Sn2Sb2Te5 (P-3m1, trigonal) by r2SCAN+rVV10 => avg. Bader vol. (Sn) 25.3 Å^3, avg. Bader vol. (Sb) 26.4 Å^3, avg. Bader vol. (Te) 37.5 Å^3
AlRu5W2B2 (P4/mbm, tetragonal) by DFT (r2SCAN) => avg. Bader vol. (W) 13.9 Å^3, avg. Bader vol. (Ru) 15.6 Å^3, avg. Bader vol. (Al) 4.7 Å^3, avg. Bader vol. (B) 6.5 Å^3
ordered Zr0.2Ti0.8 (I4/m, tetragonal) by DFT (r2SCAN) => avg. Bader vol. (Zr) 22.9 Å^3, avg. Bader vol. (Ti) 17.2 Å^3
Ba2AgZn4Ga3 (P-4m2) by DFT (r2SCAN) => avg. Bader vol. (Ba) 26.3 Å^3, avg. Bader vol. (Ag) 23.1 Å^3, avg. Bader vol. (Zn) 19.4 Å^3, avg. Bader vol. (Ga) 22.9 Å^3